## BeZnO$_2$ [P3m1], (11$\bar{2}$0) surface plane, 8.9 Å film
PBE results
valence band maximum below the vacuum level: 5.96 eV

## BN [P$\bar{6}$m2], 2D sheet, 2 layers
vdW-DF-cx results
remark: doubtful
valence band maximum below the vacuum level: 5.98 eV

## MoPtS3Se [Pm], sheet, 2 layers
rVV10 results
remark: doubtful
valence band maximum below the vacuum level: 5.72 eV

## wurtzite AlN [P6$_3$mc], (11$\bar{2}$0) surface plane, 9.3 Å film
r2SCAN results
valence band maximum below the vacuum level: 6.08 eV
measured: AlN (P63mc): ionisation energy 9.5 eV (air-exposed epitaxial film, unchanged after sputter and anneal, synchrotron ARUPS)